First-principles data

cleavage of the Si–Si bond in the Si cluster model Si(SiH3)F2-SiH3 by HF in water, 1 further explicit water, etchant at 1 mol/L, direct path with no adduct by DLPNO-CCSD(T)/CBS//B3LYP-D4 plus ωB97M-V/SMD solvation (remark: this method missed its lab check) -> Gibbs energy of the reactant complex relative to the separated reactants (25 °C) 26.4 kJ/mol, Gibbs energy of the transition state relative to the separated reactants (Si-F forms, Si-Si breaks and 2 H transfers, 25 °C) 129.5 kJ/mol, Gibbs energy of the product complex relative to the separated reactants (25 °C) -101.4 kJ/mol
cleavage of the Sn–O bond by aqueous OH⁻ in the Sn(OH)3-OSn(OH)3 cluster model of SnO2, 1 further explicit water, etchant at 1 mol/L, hydrolysis by ωB97M-V/SMD//B3LYP-D4 (remark: this method missed its lab check; includes the metal's uptake of water; the metal may hold too few waters; with so few waters the separated reactants lie too high, so the etchant seems too reactive; forms with a further bridge, which can be much lower, were left out) -> Gibbs energy of the reactant complex relative to the separated reactants (25 °C) -138.3 kJ/mol, Gibbs energy of the transition state relative to the separated reactants (Sn-O breaks, 25 °C) -91.3 kJ/mol, Gibbs energy of the product complex relative to the separated reactants (25 °C) -94.5 kJ/mol
Si(OSiH3)2(OH)–CH3 + OH⁻(aq) (Si–C cleavage, low-k SiCOH cluster model), 3 further explicit waters, etchant at 1 mol/L, associative path by r2SCAN-D4/SMD//B3LYP-D4 (remark: this method missed its lab check) -> Gibbs energy of the reactant complex relative to the separated reactants (25 °C) -14.0 kJ/mol, Gibbs energy of the first transition state relative to the separated reactants (Si-O forms and H transfer, 25 °C) 49.1 kJ/mol, Gibbs energy of the intermediate relative to the separated reactants (adduct, 25 °C) 25.1 kJ/mol, Gibbs energy of the second transition state relative to the separated reactants (Si-C breaks and H transfer, 25 °C) 125.5 kJ/mol, Gibbs energy of the product complex relative to the separated reactants (25 °C) -104.5 kJ/mol
the aqueous cleavage of the Si-O bond of Si(OCH2CH3)3-OCH2CH3 by acid hydrolysis with H3O⁺, 3 further explicit waters, etchant at 1 mol/L, associative path by PBE0-D3(BJ)/SMD//B3LYP-D4 (remark: this method missed its lab check; probably too high, as the hydronium must stay beside the bond) -> Gibbs energy of the reactant complex relative to the separated reactants (25 °C) 10.5 kJ/mol, Gibbs energy of the first transition state relative to the separated reactants (Si-O forms and H transfer, 25 °C) 86.0 kJ/mol, Gibbs energy of the intermediate relative to the separated reactants (adduct, 25 °C) 66.0 kJ/mol, Gibbs energy of the second transition state relative to the separated reactants (Si-O breaks and H transfer, 25 °C) 78.0 kJ/mol, Gibbs energy of the product complex relative to the separated reactants (25 °C) 14.6 kJ/mol
aqueous oxidation of the Si-Si bond of SiH-Si at a corner of a ten-atom cage cut from silicon and capped with H, as on a (111) face (a cluster model of silicon) by HO2⁻, 3 further explicit waters, etchant at 1 mol/L, multistep oxidation by ωB97M-V/SMD//B3LYP-D4 (remark: this method missed its lab check) -> Gibbs energy of the reactant complex relative to the separated reactants (25 °C) 25.7 kJ/mol, Gibbs energy of the first transition state relative to the separated reactants (Si-O forms, 25 °C) 34.3 kJ/mol, Gibbs energy of the intermediate relative to the separated reactants (with the bond whole, 25 °C) 13.0 kJ/mol, Gibbs energy of the second transition state relative to the separated reactants (Si-O forms, Si-Si breaks and O-O breaks, 25 °C) 45.3 kJ/mol, Gibbs energy of the product complex relative to the separated reactants (25 °C) -459.8 kJ/mol
the aqueous cleavage of the Si-N bond of Si(NH2)2F-NHSiH3 (a cluster model of silicon nitride) by HF, 4 further explicit waters, etchant at 1 mol/L, associative path by r2SCAN-D4/SMD//B3LYP-D4 (remark: this method missed its lab check) -> Gibbs energy of the reactant complex relative to the separated reactants (25 °C) 9.4 kJ/mol, Gibbs energy of the first transition state relative to the separated reactants (Si-F forms, 25 °C) 14.9 kJ/mol, Gibbs energy of the first intermediate relative to the separated reactants (adduct, 25 °C) -49.8 kJ/mol, Gibbs energy of the second transition state relative to the separated reactants (Si-O forms, 25 °C) 4.5 kJ/mol, Gibbs energy of the second intermediate relative to the separated reactants (adduct, 25 °C) -4.2 kJ/mol, Gibbs energy of the third transition state relative to the separated reactants (2 H transfers, 25 °C) -9.8 kJ/mol
the aqueous cleavage of the Si-O bond of Si(CH3)3-OSi(OH)3 (a cluster model of a silylated oxide or low-k film) by NH2OH (by its O), 3 further explicit waters, etchant at 1 mol/L, direct path with no adduct by ωB97M-V/SMD//B3LYP-D4 (remark: this method missed its lab check) -> Gibbs energy of the reactant complex relative to the separated reactants (25 °C) 15.9 kJ/mol, Gibbs energy of the transition state relative to the separated reactants (Si-O forms and Si-O breaks, 25 °C) 117.4 kJ/mol, Gibbs energy of the product complex relative to the separated reactants (25 °C) 37.9 kJ/mol
Sn–O bond cleavage in Sn(OH)3-OSn(OH)3 (a cluster model of SnO2) by Cl⁻ in aqueous solution, 3 further explicit waters, etchant at 1 mol/L, a path on which the metal first binds the new group by LC-ωPBE-D3(BJ)/SMD//B3LYP-D4 (remark: this method missed its lab check; includes the metal's uptake of water; the metal may hold too few waters; forms with a further bridge, which can be much lower, were left out) -> Gibbs energy of the reactant complex relative to the separated reactants (25 °C) -78.3 kJ/mol, Gibbs energy of the first transition state relative to the separated reactants (Sn-Cl forms, 25 °C) -53.5 kJ/mol, Gibbs energy of the intermediate relative to the separated reactants (with the bond whole and a new group other than water on the metal, 25 °C) -107.8 kJ/mol, Gibbs energy of the second transition state relative to the separated reactants (Sn-O breaks, 25 °C) -61.3 kJ/mol, Gibbs energy of the product complex relative to the separated reactants (25 °C) -68.0 kJ/mol
aqueous cleavage of the Si-C bond of SiF-CH2 at a corner of the cage Si4(CH2)6, whose other corners bear H (a cluster model of SiC) by HF, 3 further explicit waters, etchant at 1 mol/L, associative path by r2SCAN-D4/SMD//B3LYP-D4 (remark: this method missed its lab check) -> Gibbs energy of the reactant complex relative to the separated reactants (25 °C) 28.1 kJ/mol, Gibbs energy of the intermediate relative to the separated reactants (adduct, 25 °C) 125.9 kJ/mol, Gibbs energy of the second transition state relative to the separated reactants (Si-C breaks and 2 H transfers, 25 °C) 160.9 kJ/mol, Gibbs energy of the product complex relative to the separated reactants (25 °C) -61.6 kJ/mol
the aqueous cleavage of the Si-C bond of SiF3-CH3 (a cluster model of a low-k organosilicate) by HF2⁻, 2 further explicit waters, etchant at 1 mol/L, associative path by DLPNO-CCSD(T)/CBS//B3LYP-D4 plus ωB97M-V/SMD solvation (remark: this method missed its lab check) -> Gibbs energy of the reactant complex relative to the separated reactants (25 °C) 28.7 kJ/mol, Gibbs energy of the first transition state relative to the separated reactants (Si-F forms and H transfer, 25 °C) 34.0 kJ/mol, Gibbs energy of the first intermediate relative to the separated reactants (adduct, 25 °C) 7.5 kJ/mol, Gibbs energy of the second intermediate relative to the separated reactants (adduct, 25 °C) 50.6 kJ/mol, Gibbs energy of the third transition state relative to the separated reactants (Si-C breaks and H transfer, 25 °C) 127.5 kJ/mol, Gibbs energy of the product complex relative to the separated reactants (25 °C) -122.1 kJ/mol
hydrolysis of the Ge-Ge bond in GeH2(OH)-GeH3 (a cluster model of germanium) in aqueous solution, 3 further explicit waters, in pure water, direct path with no adduct by LC-ωPBE-D3(BJ)/SMD//B3LYP-D4 (remark: this method missed its lab check) -> Gibbs energy of the reactant complex relative to the separated reactants (25 °C) 16.2 kJ/mol, Gibbs energy of the first transition state relative to the separated reactants (Ge-O forms, Ge-Ge breaks and H transfer, 25 °C) 160.1 kJ/mol, Gibbs energy of the intermediate relative to the separated reactants (with the bond broken and a new group on the center, 25 °C) 148.7 kJ/mol, Gibbs energy of the product complex relative to the separated reactants (25 °C) 10.1 kJ/mol
aqueous oxidation of the Si-Si bond of Si(SiH3)(OH)2-SiH3 (a cluster model of silicon) by H2O2 with F⁻, 3 further explicit waters, etchant at 1 mol/L, its parts already together, multistep oxidation by PBE0-D3(BJ)/SMD//B3LYP-D4 (remark: this method missed its lab check) -> Gibbs energy of the reactant complex relative to the separated reactants (25 °C) 4.4 kJ/mol, Gibbs energy of the intermediate relative to the separated reactants (adduct, 25 °C) 51.9 kJ/mol, Gibbs energy of the second transition state relative to the separated reactants (Si-O forms, Si-Si breaks, O-O breaks and 2 H transfers, 25 °C) 46.4 kJ/mol, Gibbs energy of the product complex relative to the separated reactants (25 °C) -519.1 kJ/mol
aqueous oxidation of the Si-Si bond of SiH-Si at a corner of a ten-atom cage cut from silicon and capped with H, as on a (111) face (a cluster model of silicon) by peracetic acid, 3 further explicit waters, etchant at 1 mol/L, one-step oxidation by ωB97M-V/C-PCM//B3LYP-D4 (remark: this method missed its lab check) -> Gibbs energy of the reactant complex relative to the separated reactants (25 °C) 33.9 kJ/mol, Gibbs energy of the transition state relative to the separated reactants (2 Si-O bonds form, Si-Si breaks, O-O breaks and H transfer, 25 °C) 140.1 kJ/mol, Gibbs energy of the product complex relative to the separated reactants (25 °C) -436.3 kJ/mol
Ge-H bond oxidation by H2O2 in water (SiGe cluster model Ge(SiH3)2F-H), 3 further explicit waters, etchant at 1 mol/L, multistep oxidation by PBE0-D3(BJ)/SMD//B3LYP-D4 (remark: this method missed its lab check) -> Gibbs energy of the reactant complex relative to the separated reactants (25 °C) 24.5 kJ/mol, Gibbs energy of the first transition state relative to the separated reactants (Ge-O forms and 2 H transfers, 25 °C) 62.1 kJ/mol, Gibbs energy of the intermediate relative to the separated reactants (adduct, 25 °C) 62.7 kJ/mol, Gibbs energy of the second transition state relative to the separated reactants (Ge-O forms, H-O forms, Ge-H breaks and O-O breaks, 25 °C) 128.9 kJ/mol, Gibbs energy of the product complex relative to the separated reactants (25 °C) -355.2 kJ/mol
the aqueous cleavage of the Al-Sb bond of Al(OH)2(H2O)-SbH2 (a cluster model of AlSb) by water, 3 further explicit waters, in pure water, hydrolysis by PBE0-D3(BJ)/SMD//B3LYP-D4 (remark: this method missed its lab check; includes the metal's uptake of water; the metal may hold too few waters) -> Gibbs energy of the reactant complex relative to the separated reactants (25 °C) -20.1 kJ/mol, Gibbs energy of the first transition state relative to the separated reactants (Al-Sb breaks, 25 °C) 7.0 kJ/mol, Gibbs energy of the intermediate relative to the separated reactants (with the bond broken and no new group other than water on the metal, 25 °C) -4.8 kJ/mol, Gibbs energy of the second transition state relative to the separated reactants (H transfer, 25 °C) -1.2 kJ/mol, Gibbs energy of the product complex relative to the separated reactants (25 °C) -70.5 kJ/mol
reaction of the silicon oxynitride model cluster Si(OSiH3)2(NH2)-NHSiH3 with aqueous HF2⁻ to break the Si–N bond, 3 further explicit waters, etchant at 1 mol/L, associative path by ωB97M-V/C-PCM//B3LYP-D4 (remark: this method missed its lab check) -> Gibbs energy of the reactant complex relative to the separated reactants (25 °C) 47.7 kJ/mol, Gibbs energy of the first transition state relative to the separated reactants (Si-F forms, 25 °C) 56.2 kJ/mol, Gibbs energy of the first intermediate relative to the separated reactants (adduct, 25 °C) -11.0 kJ/mol, Gibbs energy of the second transition state relative to the separated reactants (Si-F forms, 25 °C) 25.0 kJ/mol, Gibbs energy of the second intermediate relative to the separated reactants (adduct, 25 °C) -17.4 kJ/mol, Gibbs energy of the third transition state relative to the separated reactants (H transfer, 25 °C) 10.5 kJ/mol
HF-mediated Si–O bond scission in the SiO2 model cluster Si(OH)3-OSiH3 in water, 2 further explicit waters, etchant at 1 mol/L, associative path by DLPNO-CCSD(T)/CBS//B3LYP-D4 plus ωB97M-V/SMD solvation (remark: this method missed its lab check) -> Gibbs energy of the reactant complex relative to the separated reactants (25 °C) 26.1 kJ/mol, Gibbs energy of the first transition state relative to the separated reactants (Si-F forms and 2 H transfers, 25 °C) 72.3 kJ/mol, Gibbs energy of the first intermediate relative to the separated reactants (adduct, 25 °C) 59.8 kJ/mol, Gibbs energy of the second intermediate relative to the separated reactants (adduct, 25 °C) 45.2 kJ/mol, Gibbs energy of the product complex relative to the separated reactants (25 °C) 12.9 kJ/mol
the aqueous cleavage of the Si-O bond of Si(C3H7)(OH)2-OSiH3 (a cluster model of a low-k film or a silane's monolayer) by water, 3 further explicit waters, in pure water, associative path by LC-ωPBE-D3(BJ)/SMD//B3LYP-D4 (remark: this method missed its lab check) -> Gibbs energy of the reactant complex relative to the separated reactants (25 °C) 13.1 kJ/mol, Gibbs energy of the intermediate relative to the separated reactants (adduct, 25 °C) 110.1 kJ/mol, Gibbs energy of the second transition state relative to the separated reactants (Si-O breaks and 2 H transfers, 25 °C) 112.4 kJ/mol, Gibbs energy of the product complex relative to the separated reactants (25 °C) 26.2 kJ/mol
the aqueous oxidation of the Si-Si bond of SiH2(OH)-SiF3 (a cluster model of silicon) by H2O2, 3 further explicit waters, etchant at 1 mol/L, multistep oxidation by ωB97M-V/SMD//B3LYP-D4 (remark: this method missed its lab check) -> Gibbs energy of the reactant complex relative to the separated reactants (25 °C) 21.5 kJ/mol, Gibbs energy of the first transition state relative to the separated reactants (Si-O forms and H transfer, 25 °C) 25.3 kJ/mol, Gibbs energy of the intermediate relative to the separated reactants (with the bond whole, 25 °C) 23.6 kJ/mol, Gibbs energy of the second transition state relative to the separated reactants (Si-O forms, Si-Si breaks, O-O breaks and H transfer, 25 °C) 50.5 kJ/mol, Gibbs energy of the product complex relative to the separated reactants (25 °C) -558.6 kJ/mol
cleavage of the Si–O bond of Si(OSiH3)2(CH3)–OSiH3, a molecular model of a low-κ organosilicate dielectric, by HF together with H3PO4 in water, 3 further explicit waters, etchant at 1 mol/L, its parts already together, associative path by PBE0-D3(BJ)/SMD//B3LYP-D4 (remark: this method missed its lab check) -> Gibbs energy of the reactant complex relative to the separated reactants (25 °C) 28.1 kJ/mol, Gibbs energy of the first transition state relative to the separated reactants (Si-F forms and H transfer, 25 °C) 81.2 kJ/mol, Gibbs energy of the first intermediate relative to the separated reactants (adduct, 25 °C) 68.9 kJ/mol, Gibbs energy of the second intermediate relative to the separated reactants (adduct, 25 °C) 56.3 kJ/mol, Gibbs energy of the third transition state relative to the separated reactants (Si-O breaks, 25 °C) 58.6 kJ/mol, Gibbs energy of the product complex relative to the separated reactants (25 °C) 22.5 kJ/mol
Ge-H bond scission by HF in Ge(GeH3)F2-H (a Ge model cluster) in water, 3 further explicit waters, etchant at 1 mol/L, associative path by LC-ωPBE-D3(BJ)/SMD//B3LYP-D4 (remark: this method missed its lab check) -> Gibbs energy of the reactant complex relative to the separated reactants (25 °C) 30.3 kJ/mol, Gibbs energy of the first transition state relative to the separated reactants (Ge-F forms and H transfer, 25 °C) 29.0 kJ/mol, Gibbs energy of the intermediate relative to the separated reactants (adduct, 25 °C) 28.0 kJ/mol, Gibbs energy of the second transition state relative to the separated reactants (Ge-H breaks and H transfer, 25 °C) 124.4 kJ/mol, Gibbs energy of the product complex relative to the separated reactants (25 °C) 1.5 kJ/mol
aqueous HF + H3O⁺ etch step on SiN_x (cage cluster Si4(NH)6, Si-N bond broken at corner Si(NH2)-NH, other corners H-passivated), 3 further explicit waters, etchant at 1 mol/L, its parts already together, direct path with no adduct by LC-ωPBE-D3(BJ)/SMD//B3LYP-D4 (remark: this method missed its lab check) -> Gibbs energy of the reactant complex relative to the separated reactants (25 °C) -36.7 kJ/mol, Gibbs energy of the transition state relative to the separated reactants (Si-F forms, Si-N breaks and 2 H transfers, 25 °C) -20.6 kJ/mol, Gibbs energy of the product complex relative to the separated reactants (25 °C) -182.1 kJ/mol
Si–O bond-breaking reaction of the SiO2 model cluster Si(OH)2F-OSi(OH)3 with HF and HCl in water, 3 further explicit waters, etchant at 1 mol/L, its parts already together, associative path by ωB97M-V/SMD//B3LYP-D4 (remark: this method missed its lab check) -> Gibbs energy of the reactant complex relative to the separated reactants (25 °C) 14.3 kJ/mol, Gibbs energy of the first transition state relative to the separated reactants (Si-F forms and H transfer, 25 °C) 37.4 kJ/mol, Gibbs energy of the first intermediate relative to the separated reactants (adduct, 25 °C) 23.3 kJ/mol, Gibbs energy of the second intermediate relative to the separated reactants (adduct, 25 °C) 20.7 kJ/mol, Gibbs energy of the third transition state relative to the separated reactants (Si-O breaks, 25 °C) 29.8 kJ/mol, Gibbs energy of the product complex relative to the separated reactants (25 °C) 6.5 kJ/mol
the aqueous cleavage of the Zn-O bond of Zn(OH)(H2O)2-OIn(OH)2(H2O) (a cluster model of an oxide of In, Ga, Zn or Sn, such as IGZO or ITO) by water, 3 further explicit waters, in pure water, hydrolysis by PBE0-D3(BJ)/SMD//B3LYP-D4 (remark: this method missed its lab check; includes the metal's uptake of water; the metal may hold too few waters; forms with a further bridge, which can be much lower, were left out) -> Gibbs energy of the reactant complex relative to the separated reactants (25 °C) -13.5 kJ/mol, Gibbs energy of the transition state relative to the separated reactants (Zn-O breaks, 25 °C) 28.3 kJ/mol, Gibbs energy of the product complex relative to the separated reactants (25 °C) -0.2 kJ/mol